Ag₄HgGe₂S₇ [Cc, No. 9]
functional: B1WC
calculated electronic band gap: 1.57 eV

PbZn₄Se₅ [I4/mmm, No. 139]
functional: SCAN
average DOS within approximately ±0.2 eV of the Fermi level: 0.142 states/eV per atom

Hg₂SnSiAs₄ [Aem2, No. 39]
functional: PBEsol
mass density: 6.708 g/cc
average distance from each atom to its closest neighbor: 2.491 Å
cell length a: 8.406 Å
b lattice parameter: 8.421 Å
unit-cell parameter c: 11.86 Å

aluminum arsenate [Cmcm, No. 63]
functional: AK13
calculated direct band gap: 4.264 eV